DFT results

Ru6NbHf5 [Immm], (001) surface, 6.8 Å thin film
functional: BEEF-vdW
remark: doubtful: it includes the strain energy of another functional's geometry
surface energy: 2.30 J/m²

WMo2Ge6 [Immm], (010) surface, 12.3 Å film
functional: DFT (PBEsol)
surface energy: 1.76 J/m²